Computed values

MACE-MPA-0 (machine-learned potential) gives ordered Sr0.5Ca0.5CuO2 (P4/mmm, No. 123) an E_f of -1.9 eV/atom.
PBE gives CaZn5O6 (P-4m2) a volume of 13 Å³/atom.
PET-OMAD-S (machine-learned potential) gives hexagonal Na3Sb (P63/mmc, No. 194) (+0.75% isotropic strain within the (0001) plane) a lowest zone-center optical phonon frequency (negative if imaginary) of 44.77 cm⁻¹.
PET-OMat-S (machine-learned potential) predicts that In2N7Sc5 (C2/m, No. 12) (-1.5% isotropic strain within the (001) plane) has a volume of 12 Å³/atom.
rigid-ion Morse (force field) predicts that O3SnZn (C2/m, No. 12) (uniaxial strain ε = +3% along [001]) has an E(ε) − E(0) of 4.137 meV/atom and a uniaxial stress σ (positive in tension) of 3.763 GPa.
MACE-MPA-0 (machine-learned potential) predicts that Fe2GaO4 (Imma) (-2.4% biaxial strain in the (001) plane) has a volume of 11 Å³/atom.
BLYP predicts that Au3IrPd2 (C2/m, No. 12) (under biaxial strain of -2.4% in the (100) plane, other dimensions fixed) has a density of states N(E) averaged over approximately EF ± 0.2 eV of 0.921 states/eV per atom, an E(ε) − E(0) of 19.72 meV/atom and a ⟨σ∥⟩ (tension positive) of -8.207 GPa.
SevenNet-l3i5 (machine-learned potential) predicts that ordered Cd0.4Hg0.6Se0.4Te0.6 (Cm, No. 8) has a volume of 34 Å³/atom.